Calculated properties

Within r²SCAN+rVV10, one He atom on free-standing monolayer 1H-MoS2 with two S vacancies, one in each face and as close as they can be (at the transition state for passing through) (remark: bonds of the sheet break open) is found to have a harmonic wavenumber of the guest with the sheet held still (highest mode) of 1053 cm-1, a harmonic wavenumber of the guest with the sheet held still (2nd highest mode) of 573 cm-1 and an imaginary wavenumber along the path with the sheet held still of 215 cm-1. Within r²SCAN+rVV10, one Xe atom on free-standing monolayer h-BN with a four-atom hole (one N and its three neighbours) whose 6 rim atoms are replaced by O (at the transition state for passing through) is found to have a harmonic wavenumber of the guest with the sheet held still (highest mode) of 159 cm-1 and a harmonic wavenumber of the guest with the sheet held still (2nd highest mode) of 152 cm-1.